| compound | symmetry | case | method | elastic strain energy [meV/atom] | mean biaxial stress (tension positive) [GPa] |
|---|---|---|---|---|---|
| V2WMoS8 | Pmm2 | +1.5% biaxial strain in the (010) plane, other dimensions held | PBE+D3(BJ) | 5.387 | 3.623 |